Computed values

Formula	Case	Theory	Remark	Result
F-covered α-cristobalite SiO$_{2}$(101), 4.9 F per nm²	ligand transfer F* + In(CH3)3 → CH3* + InF(CH3)2, which hands CH3 to a top Si atom (originally bonded to 3 O and 1 F), 1.63 nm² cell	transition-state theory on ωB97M-V//r2SCAN+rVV10	r2SCAN+rVV10 missed its lab check on barriers	log10(rate/s⁻¹) per free site, from the gas at 1 Torr and 150 °C -6.8; log10(rate/s⁻¹) per free site, from the gas at 1 Torr and 250 °C -5.7; log10(rate/s⁻¹) per free site, from the gas at 1 Torr and 350 °C -4.9; base-10 logarithm of the forward rate constant in s⁻¹ at 150 °C, with the adsorbed state as the initial state 0.0; base-10 logarithm of the forward rate constant in s⁻¹ at 250 °C, with the adsorbed state as the initial state 2.1; base-10 logarithm of the forward rate constant in s⁻¹ at 350 °C, with the adsorbed state as the initial state 3.5
(2×1) Si(100) with one fluorine atom chemisorbed on each atom of the surface dimers	etch step (*O)2(*SiF)SiF + HF(g) → (*O)2SiF2 + *SiHF (HF breaking the Si-Si dimer bond; O inserted in two of its back bonds), 1.18 nm² cell	transition-state theory on HSE06-D3(BJ)//r2SCAN+rVV10 with a ωB97M-V cluster correction	r2SCAN+rVV10 missed its lab check on barriers	log10(r/s⁻¹) for barrier crossing per vacant site from the gas at 1 Torr and 25 °C -22.3; log10(r/s⁻¹) for barrier crossing per vacant site from the gas at 1 Torr and 250 °C -11.5; log10(r/s⁻¹) for barrier crossing per vacant site from the gas at 1 Torr and 600 °C -5.6; log10 of the forward rate constant (s⁻¹) at 25 °C, starting from the adsorbed reactant -16.3; log10 of the forward rate constant (s⁻¹) at 250 °C, starting from the adsorbed reactant -4.0
Si$_{0.5}$Ge$_{0.5}$(100) with Si–OH and Ge–H on every dimer, alternating between the two sides of the row	etch step (*Ge)(*GeH)(*Si)Si(OH) + HF(g) → (*GeH)(*Si)SiF(OH) + *GeH (HF breaking the Si-Ge back bond), at the Si that starts bonded to O at 1.66, Si at 2.36, Ge at 2.39 and Ge at 2.47 Å, whose 2.39 Å bond breaks, 1.22 nm² cell	transition-state theory on HSE06-D3(BJ)//r2SCAN+rVV10 with a ωB97M-V cluster correction	r2SCAN+rVV10 missed its lab check on barriers; one random arrangement of the alloy	log10(r/s⁻¹) for barrier crossing per vacant site from the gas at 1 Torr and 25 °C -17.5; log10(r/s⁻¹) for barrier crossing per vacant site from the gas at 1 Torr and 250 °C -8.9; log10(r/s⁻¹) for barrier crossing per vacant site from the gas at 1 Torr and 600 °C -4.2; log10 of the forward rate constant (s⁻¹) at 25 °C, starting from the adsorbed reactant -17.3; log10 of the forward rate constant (s⁻¹) at 250 °C, starting from the adsorbed reactant -4.5; log10 of the forward rate constant (s⁻¹) at 600 °C, starting from the adsorbed reactant 2.4
otherwise H-covered 4H-SiC(000-1) with bilayer steps	reaction PH3(g) → PH2* + H* (dissociative adsorption; PH2 goes to the Si atom and H to the C atom) at an atom of a step's edge and a top atom bonded to it (bare Si and bare C), 2.62 nm² cell	transition-state theory on rev-vdW-DF2//r2SCAN+rVV10	r2SCAN+rVV10 missed its lab check on barriers	log10(rate/s⁻¹) per free site from the gas at 1 Torr, 1100 °C 3.3; log10(rate/s⁻¹) per free site from the gas at 1 Torr, 1350 °C 3.3; log10(rate/s⁻¹) per free site from the gas at 1 Torr, 1600 °C 3.3; base-10 logarithm of the rate constant (s⁻¹) at 1100 °C, with the adsorbed state as the initial state 11.5; base-10 logarithm of the rate constant (s⁻¹) at 1350 °C, with the adsorbed state as the initial state 11.8; base-10 logarithm of the rate constant (s⁻¹) at 1600 °C, with the adsorbed state as the initial state 12.0